Calculated properties

DD-RSH-CAM gives orthorhombic Cu<sub>3</sub>TaS<sub>2</sub>Te<sub>2</sub> (space group Cmm2) a theoretical min. direct gap of 2.645 eV. r²SCAN predicts that trigonal PbSWO<sub>6</sub> (space group P3) has a ΔH<sub>f</sub> of -1.74 eV per atom. GGA-PBEsol gives HfCu2 (space group P6/mmm) (+1.5% biaxial strain in the (0001) plane) an electronic DOS in a window of about ±0.2 eV centered on the Fermi energy of 0.531 states/eV per atom, an average Fermi velocity of 4.479 10⁵ m/s and a half-trace of the in-plane stress tensor (compression negative) of 3.295 GPa. HSE predicts that triclinic zinc tantalum vanadium oxide (ZnTaVO<sub>6</sub>) (space group P1) has a theoretical E<sub>gap</sub> of 4.14 eV. r²SCAN gives tetragonal copper aluminum disulfide (CuAlS<sub>2</sub>) (space group P-4m2) (pressure: 9 GPa) a κ<sub>l</sub>,avg (300 K) of 12.64 W/m·K, a lattice thermal conductivity perpendicular to the c axis at room temperature of 13.79 W/m·K and an average κ<sub>L</sub> at room temperature (isotopically pure) of 12.78 W/m·K. GGA-PBEsol predicts that RbVOBrCl3 (space group P1) has an aggregate shear-wave velocity V<sub>S</sub> of 1.155 km/s and a θ<sub>D</sub> from elastic constants of 128.9 K. HSE gives trigonal K<sub>3</sub>ClBr<sub>2</sub> (space group P-3m1) a mass density of 2.453 g/cm^3, a mean NN distance of 3.263 Å, an a of 4.635 Å, a unit cell dimension c of 11.37 Å and a mean distance between the potassium site and the 6 closest atoms of 3.280 Å. PBEsol+DMFT gives tetragonal intermetallic Hf<sub>3</sub>Ru<sub>2</sub>Au (space group P4/mmm) a largest local d moment surviving at long times in the paramagnet of 0.076 μ_B, a maximum instantaneous local moment of a d shell of 1.465 μ_B and a mass enhancement factor of 1.032. HSEsol gives tetragonal cadmium copper zinc oxide (Cd<sub>2</sub>CuZnO<sub>4</sub>) (space group P-42m) a largest normal-mode wavenumber at the simulation cell's Brillouin-zone center of 592.4 1/cm and a largest local spin magnetic moment μ<sub>spin</sub> of 0.742 μ_B. r²SCAN predicts that Mo3W5 (space group C2) has a mean distance between the molybdenum site and the 8 closest atoms of 2.738 Å. HSE03 gives orthorhombic RbC<sub>2</sub>N<sub>2</sub>I<sub>3</sub> (space group Pmmn) a theoretical min. direct gap of 4.136 eV. GGA-PBEsol gives K3LuV2O8 (space group P-3m1) (remark: without LO-TO splitting) a highest optical phonon frequency at Γ of 955 1/cm. optB86b-vdW predicts that rhombohedral radium platinum bromide (RaPtBr<sub>6</sub>) (space group R-3m) has a hole effective mass (harmonic mean over directions) of 1.199 mₑ. GGA-PBEsol predicts that triclinic Ga<sub>6</sub>N<sub>2</sub>SbAs<sub>3</sub> (space group P1) has a v<sub>L</sub> (polycrystal) of 5.027 km/s, an aggregate shear-wave velocity V<sub>S</sub> of 2.846 km/s and a θ<sub>D</sub> from elastic constants of 353.0 K. r²SCAN predicts that ScIn4N5 (space group I-4m2) has a lowest Γ-point phonon frequency excluding acoustic modes (imaginary reported as negative) of 77.60 1/cm, a κ<sub>l</sub>,avg (300 K) of 51.49 W/m·K, a lattice thermal conductivity perpendicular to the c axis at room temperature of 61.55 W/m·K and an average κ<sub>L</sub> at room temperature (isotopically pure) of 51.83 W/m·K. WC gives tetragonal intermetallic AlCo<sub>2</sub>Ni (space group P4/mmm) a net magnetization of 0.71 Bohr magnetons per atom. GGA-PBEsol predicts that tetragonal In<sub>2</sub>PAs (space group I-42d) has a lowest Γ-point phonon frequency excluding acoustic modes (imaginary reported as negative) of 54.60 1/cm, a κ<sub>l</sub>,avg (300 K) of 34.12 W/m·K, a lattice thermal conductivity perpendicular to the c axis at room temperature of 33.64 W/m·K, a κ<sub>ph</sub> ∥ c at room temperature of 35.08 W/m·K and an average κ<sub>L</sub> at room temperature (isotopically pure) of 34.23 W/m·K. MACE-MPA-0 (machine-learned potential) gives tetragonal intermetallic MoMnFeAl (space group P4mm) a ΔH<sub>f</sub> of -0.19 eV per atom. GGA-PBEsol gives tetragonal CuIn<sub>3</sub>Sb<sub>2</sub>Te<sub>2</sub> (space group P-4m2) a mean atomic volume of 32.1 Å³/atom. HSE gives tetragonal Li<sub>2</sub>PbGeS<sub>4</sub> (space group I-42m) a mean atomic volume of 20.9 Å³/atom. SevenNet-l3i5 (machine-learned potential) predicts that trigonal palladium indium antimonide (PdInSb) (space group P3m1) (remark: doubtful: it relaxed to a cell whose proportions differ from the given one's by over 8%) has a mean atomic volume of 23.5 Å³/atom. LDA predicts that monoclinic Pt<sub>3</sub>Te<sub>2</sub>Se<sub>4</sub> (space group Cm) (remark: doubtful: it includes the strain energy of another functional's geometry) has a ΔH<sub>f</sub> of -0.40 eV per atom. GGA-PBEsol gives orthorhombic strontium lead sulfide (Sr<sub>3</sub>PbS<sub>4</sub>) (space group Pmmm) (remark: without LO-TO splitting) a highest optical phonon frequency at Γ of 238 1/cm. GGA-PBEsol predicts that hexagonal intermetallic WPd<sub>3</sub> (space group P6<sub>3</sub>/mmc) has a C33 of 446.6 GPa, a C44 of 78.20 GPa, a Voigt-Reuss-Hill Poisson ratio ν<sub>VRH</sub> of 0.326, a v<sub>L</sub> (polycrystal) of 5.189 km/s, an aggregate shear-wave velocity V<sub>S</sub> of 2.639 km/s and a θ<sub>D</sub> from elastic constants of 360.1 K.